Q: What does r²SCAN on HSE06 geometries give for substitutional Al on the Ti site adjacent to substitutional F on the O site in rutile titania (charge -1, spin 1/2, about C1 symmetry, nucleus: Ti with 6 O at 1.88 to 2.06 Å, 2.89 Å from the atom with the most spin) (remark: hardly checked against measurements for such a metal; much of the isotropic part may be the PAW potential's error; the orbital term is left out, and may be large; in a test radical the isotropic part was over 25% off the all-electron value)?
A: The ⁴⁷Ti isotropic hyperfine coupling constant is 0.46 MHz.